* Y6Te3Se2 in C2/m, P substituting for Se, 1 in 6: r2SCAN+SOC D(E) averaged from about 0.4 eV below to about 0.4 eV above EF 0.567 states/eV per atom